At the PBEsol level, tetragonal LaZnN in #131 shows a formation energy of -0.6 eV per atom.
According to LDA, PbCaS2 in R-3m has a hole mass (harmonic mean over directions) of 0.292 m_e.
At the SCAN+rVV10 level, rhombohedral GaAl2BAs4 in #160 shows a volume of 20 Å³ per atom.
According to LDA, RbLiZnF6 in P312 (+1.5% uniaxial strain along [0001], other dimensions held) has a lowest optical phonon at the zone centre (negative if imaginary) of 22.28 cm⁻¹.